transition-state theory on ωB97M-V//r2SCAN+rVV10 gives the reaction Hacac → acac* + H* (by O-H scission; Hacac = acetylacetone (enol)) on amorphous WO3 with 4.1 OH/nm² (model of the native oxide on W) (1.46 nm² periodic slab, gas held at 10 Pa) (remark: r2SCAN+rVV10 missed its lab check on sticking probabilities; from a constrained structure, not a true saddle; one patch of a glass that a learned potential made; the product can fall back, so it assumes a further step that takes 1 s; with estimated vibrations) a log10 of the net rate per site in s⁻¹ at 150 °C, ignoring competing reactions of -1.0, a log10 of the net rate per site in s⁻¹ at 250 °C, ignoring competing reactions of -3.5, a log10 of the net rate per site in s⁻¹ at 350 °C, ignoring competing reactions of -5.3 and a log10 of the net rate per site in s⁻¹ at 450 °C, ignoring competing reactions of -6.6. r2SCAN-D4//ωB97X-D3(BJ) predicts that the gas-phase electron-impact dissociative ionization AlCl3(CO) + e⁻ → CO⁺ + AlCl3 + 2e⁻ (remark: not checked against measurements) has an Eth (thermochemical, 0 K) of 14.40 eV. rev-vdW-DF2//r2SCAN+rVV10 gives the etch step Cl2(g) → Cl (near the surface, with no covalent bond to it) + Cl (on a further Si), with none of the surface's bonds parted (the first reaction of Cl2 near the Si-Ge back bond of (*Ge)SiCl3; once the site has reacted with 2 Cl2; Ge in place of three of the site's Si neighbours) on mono-Cl-terminated Si(100)-(2×1) (one Cl bonded to each dimer atom) (surface unit cell of 1.18 nm²) (remark: not checked against measurements; includes the strain of a crowded layer) a ΔE_ads before reaction (negative if bound) of -0.19 eV. harmonic transition-state theory on RPBE//rev-vdW-DF2 gives the bond scission of adsorbed AlHF that gives AlH* and F* on rhodium (111) a log10 of the reverse rate constant in s⁻¹ at 300 °C, per site at unit coverages of 12.0. r2SCAN with HSE06 band edges predicts that silicon at the oxygen position (Si_O) in A-lanthanum oxide (site 2d, CN = 4 La + 3 O, ⟨d⟩ = 2.60 Å, growth limit giving the lowest defect formation energy, μ − μ_element = -0.56 eV for Si and -5.42 eV for O) (remark: not checked against measurements) has an E_f(q = +4, EF = E_VBM) of -10.63 eV, an E_f(q = +3, EF = E_VBM) of -6.43 eV, an E_f(q = +2, EF = E_VBM) of -3.05 eV, an E_f(q = +1, EF = E_VBM) of 1.04 eV, an E_f(q = 0, EF = E_VBM) of 4.33 eV and an E_f(q = -1, EF = E_VBM) of 8.65 eV. rev-vdW-DF2 gives SiHCH2CHCH2 adsorbate on Si-terminated RhSi(011) with the MnP structure (lattice axes b < a < c) a closest C(ads)–Si(surf) contact of 1.97 angstrom, a closest Si(ads)–Rh(surf) contact of 2.37 angstrom, a longest C-C bond length in the adsorbate of 1.57 angstrom, an intra-adsorbate C–Si bond length of 1.90 angstrom and an intra-adsorbate Si–H bond length of 1.51 angstrom. CCSD(T)//PBE0-D3(BJ) predicts that the gas-phase reaction MoF5(SH) → MoF5 + SH (remark: not checked against measurements) has a bond dissociation enthalpy, ΔH_298 of 124.3 kJ/mol. transition-state theory on HSE06-D3(BJ)//r2SCAN+rVV10 predicts that the reaction N-H* + BCl3 → N-BCl2* + HCl (first ligand exchange) on AlN(10-10), with one NH2 on each top Al and one H on each top N (0.93 nm² cell) (remark: r2SCAN+rVV10 missed its lab check on barriers; a lower path may exist; the products lie above the transition state) has a log10 surface reaction rate constant (s⁻¹, from the adsorbed state, 100 °C) of 10.4, a log10 surface reaction rate constant (s⁻¹, from the adsorbed state, 200 °C) of 10.8, a log10 surface reaction rate constant (s⁻¹, from the adsorbed state, 300 °C) of 11.1 and a log10 surface reaction rate constant (s⁻¹, from the adsorbed state, 400 °C) of 11.3. transition-state theory on optB88-vdW//r2SCAN+rVV10 gives bis(ethylcyclopentadienyl)ruthenium adsorbed on a full inhibitor layer of hexafluoroacetylacetone (enol) (bound by Hhfac + NH2* → C5HO2F6* + NH3; 1.7 per nm²), less one molecule per cell, on amorphous Si3N4 with 4.3 NH2 and 4.3 NH per nm² (1.16 nm² cell, gas at 10 Pa) (remark: not checked against measurements; one patch of a glass that a learned potential made; the slab has a lower form; with estimated vibrations) a log10 of the equilibrium fractional coverage of the molecular (non-dissociated) precursor state at 250 °C, ignoring its reactions of -0.9. PBE0-D3(BJ) on r2SCAN+rVV10 geometries predicts that one Ne atom in OSG (SiCOH) with one methyl group per three Si atoms (modeled as Si30C10O55H30) (passing through the bottleneck of one cell (ring of 11 Si and 11 O), centred 1.74 Å from the nearest atom of the undeformed glass, tightest contact Ne to H at 2.16 Å) (remark: not checked against measurements; the glass is a bond-switching model) has an activation energy for permeation, from the gas phase to the top of the easiest path through the glass of 0.36 eV and a diffusion barrier (highest point on the lowest-barrier path through the glass, relative to the lowest-energy site) of 0.43 eV. r2SCAN on HSE06 geometries gives a vacancy of C next to a vacancy of C in C (space group Fd-3m) (charge +1, spin 1/2, about Cs symmetry, nucleus: C with 3 C at 1.49 to 1.51 Å, with the most spin, mean of 2 alike) (remark: may be spin-contaminated; in a test radical the isotropic part was over 25% off the all-electron value) an A_iso(¹³C) of 183 MHz and a dipolar ¹³C hyperfine coupling constant T (A∥ = a_iso + 2T) of 45.0 MHz. r2SCAN+rVV10 predicts that one NH3 molecule in PSG with a 1:8 P:Si atomic ratio (modeled as Si32P4O74) (passing through one cell's bottleneck, a ring of 8 Si, 1 P and 9 O, centre 1.62 Å from the closest atom of the undisturbed matrix, closest approach of N to Si 1.88 Å) (remark: the glass is a bond-switching model; a lower path may be missing) has a length of the activated jump of 3.1 angstrom, a maximum net displacement of a glass atom in the jump over the barrier of 1.1 angstrom, a migration energy Em for that individual jump from its shallower side, computed with coarser settings of 0.48 eV and a barrier height of that single hop above the lower of its two minima, at coarser numerical settings of 0.92 eV. r2SCAN+rVV10 gives CpH adsorbed on bare Ir(111) (intact molecule, surface coverage 0.98 nm^-2) (remark: this method missed its lab check) a binding energy to the surface (negative if bound) of -2.61 eV. HSE06 on r2SCAN+rVV10 geometries predicts that Si-substituted HfO2 with the tetragonal P42/nmc structure and an Si cation fraction of 6.25% (-3% biaxial strain relative to the polar phase's (111) plane, lowest-energy orientation for this phase, one Hf30Si2O64 SQS cell) (remark: not checked against measurements; the tetragonal cell is distorted, and is tetragonal only on average) has a calculated electronic band gap (counting any defect levels) of 6.22 eV. harmonic transition-state theory on r2SCAN+rVV10//rev-vdW-DF2 predicts that CH3NH2* ⟶ CH3NH* + H* at the Si-terminated (011) facet of IrSi (lattice constants b < a < c) (remark: the same calculation in rev-vdW-DF2 missed its lab check on barriers) has a log10 kf(200 °C) in s⁻¹ of 6.4, a log10 kf(300 °C) in s⁻¹ of 7.5, a log10 kf(400 °C) in s⁻¹ of 8.3, a log10 of the reverse rate constant in s⁻¹ at 300 °C, per site at unit coverages of 5.9 and a base-10 logarithm of the reactive sticking coefficient at 300 °C of 0.0. DFT-LDA gives tetragonal (P42/nmc) HfO2 with Er on 6.25% of the cation sites and compensating vacancies on 1.56% of the O sites (clamped to the polar phase's (111) plane at -2% biaxial strain, in its own lowest orientation, one quasi-random Hf30Er2O63 cell) (remark: the same calculation in r2SCAN+rVV10 missed its lab check; the tetragonal cell is distorted, and is tetragonal only on average) a mean strain-clamped static permittivity, electronic plus ionic of 35.9, a static permittivity normal to the film at fixed strain, with its fourfold axis at about 55° to the film's normal of 42.2, a smallest principal static relative permittivity, strain-clamped of 20.2, an intermediate principal component of the static permittivity tensor (clamped) of 34.8 and a greatest principal value of the static relative permittivity tensor at zero strain change of 52.7. PBEsol ΔSCF on r2SCAN+rVV10 geometries predicts that an O atom (bonded to S, and to Si of the surface) of intact adsorbed SOCl2 on clean NiSi(010) surface (indexed in Pnma with b as the shortest axis) (adsorbed at a surface density of 0.89 × 10¹⁴ per cm²) (remark: its lab check passed, but had no case like this; the thin slab distorts; the surface is metastable, as it has a lower form; at best metastable, as a reacted form is lower) has an O 1s core-electron binding energy (CEBE) from EF on a scale anchored to one measured line of 532.23 eV. optB88-vdW//rev-vdW-DF2 gives surface-bound CH2CCHCCH2 on PtSi (011) in the b < a < c axis setting, Si-terminated (remark: the same calculation in rev-vdW-DF2 missed its lab check) a ΔE_form (ref. CH4(g) and H2(g)) of 5.39 eV. harmonic transition-state theory on r2SCAN+rVV10//rev-vdW-DF2 predicts that Zn(C2H5)2* → Zn(C2H5)* + C2H5* on Cu(111) (remark: the same calculation in rev-vdW-DF2 missed its lab check on barriers; it probably has a faster way to split; no saddle, as the path falls straight to the products; a reactant or product has no intact minimum) has a log10 of the reverse rate constant in s⁻¹ at 300 °C, per site at unit coverages of 9.8. r2SCAN+rVV10 gives vacancy-compensated Bi-doped Pca2₁ ZrO2, Bi on 6.25% of cation sites and vacancies on 1.56% of O sites (zero stress, one Zr30Bi2O63 SQS supercell, coherent switching path through the t-phase) (remark: not checked against measurements) a switching barrier Eb of 51.6 meV per formula unit, an energy offset of the reversed-polarization state from the starting state, without dopant migration of 41.7 meV per formula unit and a Psp (half the switching charge along c) of 46.7 μC cm⁻². PBE0-D3(BJ) gives the gas-phase reaction Si2Cl6 + H2O → SiCl3(OH) + SiHCl3 (remark: not checked against measurements) a heat of reaction at 298 K (ΔH, negative if exothermic) of -91.8 kJ/mol and a ΔS_rxn at 298 K and 1 bar of 32 J/(mol K). r2SCAN+rVV10 predicts that pseudomorphic Ag on Ti(0001) has an ε∥ vs. own fcc (111) (+ tensile, − compressive) of 1.6 %. PBEsol + Boltzmann transport with a constant mean free path predicts that BaNi2P2 (space group I4/mmm, No. 139) (structure optimized with r2SCAN) (remark: the same calculation in r2SCAN missed its lab check; a component's sign depends on the scattering that is assumed; so anisotropic that a polycrystal's value can lie far from the mean) has an ordinary Hall coefficient for B ∥ a and ωcτ ≪ 1 at 295 K (RH < 0 for electrons) of -1.01 ×10⁻¹⁰ m³/C, an initial slope dρ_H/dB of the ordinary Hall resistivity at 295 K for B ∥ c (negative if electron-like) of 0.517 ×10⁻¹⁰ m³/C and a directional mean of the ordinary Hall coefficient for ωcτ ≪ 1 at 295 K (RH < 0 for electrons) of -0.503 ×10⁻¹⁰ m³/C. DD-r2SCAN predicts that the titanium interstitial (Ti_i) in m-hafnium oxide (net spin moment: 1 μB for charge -1, 0 μB for charge -2) (remark: such values missed their lab check) has a Franck–Condon relaxation energy in charge state -1 after a vertical transition from charge state -2 of 0.74 eV, a Huang–Rhys S of the final charge state -1 after a vertical transition at the geometry of charge state -2 of 22, a ħΩ (charge -1, -1/-2 configuration coordinate) of 24 meV, a Franck–Condon relaxation energy in charge state -2 after a vertical transition from charge state -1 of 0.69 eV, a Huang–Rhys S of the final charge state -2 after a vertical transition at the geometry of charge state -1 of 21 and a ħΩ (charge -2, -1/-2 configuration coordinate) of 23 meV.